compound  case  functional  minimum bond length from adsorbed-species chlorine to surface silicon [Å]
adsorbed Cl atom on the Si-terminated CoSi₂(111) surface precovered with 10.8 H atoms/nm²  surface cell area 1.12 nm²  rev-vdW-DF2  2.12